We ran TASK on interstitial H near the interface of SiO2 on Si0.75Ge0.25(110) strained to Si (2.2 Å into the Si0.75Ge0.25 from interface 1, bonded to 2 Si at charge +1, bonded to 1 Si at charge -1) (remark: one site in one model; shallow levels aren't counted) and found that its stable charge state at the VBM of Si₀.₇₅Ge₀.₂₅ is 1 e and its stable charge state for the Fermi level at the Si₀.₇₅Ge₀.₂₅ conduction band minimum is -1 e. When a Si vacancy near the interface of pseudomorphic Si₀.₇₅Ge₀.₂₅ on Si(001) (3.4 Å into the Si from interface 1) is calculated with TASK (remark: one site in one model; shallow levels aren't counted; a nearby site is lower; a lower state of another sort isn't counted), the stable charge state at the VBM of Si₀.₇₅Ge₀.₂₅ is 0.00 e and the stable charge state for the Fermi level at the Si₀.₇₅Ge₀.₂₅ conduction band minimum is -2 e.